* Ba₃CaGe₄Zn₄ in No. 12: r2SCAN meta-GGA ρ_calc 5.300 g/cc, average nearest-neighbour interatomic distance 2.813 Å, cell length a 20.35 Å, lattice constant b 4.380 Å, c-axis lattice parameter 7.610 Å, cell angle beta (conventional cell) 111.9 degrees
* TiTa3Nb2C6 in P3m1: r2SCAN meta-GGA ρ_calc 10.67 g/cc, average nearest-neighbour interatomic distance 2.218 Å, cell length a 3.148 Å, c-axis lattice parameter 15.39 Å, mean distance between the titanium site and the 6 closest atoms 2.202 Å
* Re₄ScTi in No. 216: r2SCAN meta-GGA ρ_calc 13.93 g/cc, average nearest-neighbour interatomic distance 2.751 Å, cell length a 7.364 Å, average nearest-neighbor distance around Re (CN = 6) 2.603 Å
* CGeTiZr in No. 187: r2SCAN meta-GGA ρ_calc 6.223 g/cc, average nearest-neighbour interatomic distance 2.354 Å, cell length a 3.214 Å, c-axis lattice parameter 13.34 Å, mean distance between the titanium site and the 3 closest atoms 2.154 Å
* Hf2Se4BrCl3 in P1: r2SCAN+D3(BJ) ρ_calc 5.543 g/cc, average nearest-neighbour interatomic distance 2.470 Å, cell length a 6.503 Å, lattice constant b 6.868 Å, c-axis lattice parameter 7.247 Å, average nearest-neighbor distance around Cl (CN = 2) 2.598 Å
* CdO₄Zn₃ in No. 215: r2SCAN meta-GGA ρ_calc 5.987 g/cc, average nearest-neighbour interatomic distance 2.012 Å, cell length a 4.693 Å, average nearest-neighbor distance around Zn (CN = 4) 1.988 Å, average nearest-neighbor distance around Cd (CN = 4) 2.177 Å
* Al₄SSeTe₂ in No. 160: HSE06+D3 ρ_calc 3.589 g/cc, average nearest-neighbour interatomic distance 2.513 Å, cell length a 3.861 Å, c-axis lattice parameter 50.98 Å, mean distance between the aluminum site and the 4 closest atoms 2.535 Å
* AgGaInLa in No. 216: r2SCAN meta-GGA ρ_calc 7.702 g/cc, average nearest-neighbour interatomic distance 3.114 Å, cell length a 7.192 Å, mean distance between the gallium site and the 8 closest atoms 3.114 Å